Computed values

ZnHgSe2 in P-4m2 by Stillinger-Weber (force field) -> volume 25.3 Å³ per atom